Calculated properties

Ge2AsPSe2 (P-1) / LDA (remark: doubtful: it includes the strain energy of another functional's geometry) / energy relative to the composition-weighted average of GeAsSe and GePSe in their C2/m forms 3.981 meV per atom